A Zn atom (neighbours O at 1.90, 1.99, 2.02, 2.21 and 2.36 Å; nearest metal Ga at 2.78 Å) in underdense amorphous InGaZnO4 of density 5.53 g/cm³ (defect-free quenched configuration #5) was studied in LAK ΔSCF on r²SCAN geometries (remark: not checked against measurements; a learned potential made the glass), where its core-level Zn 2p binding-energy shift (relative to its element's mean in the defect-free film) equals 0.11 eV. Within HSE06 ΔSCF on r²SCAN geometries, a Zn atom (with a share of the trapped electrons; neighbours O at 1.88, 2.04 and 2.25 Å; nearest metal In at 2.86 Å; 1.59 Å from the defect) at an O vacancy (charge 0; the missing O was bonded to 2 In and 2 Zn; nearest metals Zn at 1.6 Å, In at 1.9 Å, In at 2.2 Å, Zn at 2.4 Å and In at 3.5 Å) in amorphous In-Ga-Zn oxide (In:Ga:Zn = 2:1:1) (remark: not checked against measurements; a learned potential made the glass) is found to have a core-level Zn 2p binding-energy shift (relative to its element's mean in the defect-free film) of 0.46 eV. Within r²SCAN ΔSCF, a Zn atom (neighbours O at 1.84, 1.89 and 1.97 Å; nearest metal Zn at 2.80 Å; 2.35 Å from the defect) at an O vacancy (charge +2; the missing O was bonded to 2 In and 1 Zn; nearest metals In at 2.3 Å, Zn at 2.3 Å, In at 2.7 Å, Zn at 2.8 Å and Zn at 2.9 Å) in a-In-Zn-O (cation ratio In:Zn = 1:3) (remark: not checked against measurements; a learned potential made the glass; without the cell's charged background, about 0.2 eV higher per unit of positive charge) is found to have a core-level Zn 2p binding-energy shift (relative to its element's mean in the defect-free film) of 0.65 eV. A Zn atom (neighbours O at 1.87, 1.93, 2.04 and 2.14 Å; nearest metal Ga at 2.83 Å; 2.54 Å from the defect) at an O vacancy (charge +2; the missing O was bonded to 1 Ga and 2 Zn; nearest metals Zn at 2.1 Å, Ga at 2.5 Å, Zn at 2.5 Å, Ga at 2.6 Å and Ga at 3.7 Å) in a-Ga-Zn-O (cation ratio Ga:Zn = 1:2) was studied in HSE06 ΔSCF on r²SCAN geometries (remark: not checked against measurements; a learned potential made the glass; without the cell's charged background, about 0.2 eV higher per unit of positive charge), where its core-level Zn 2p binding-energy shift (relative to its element's mean in the defect-free film) equals 0.56 eV.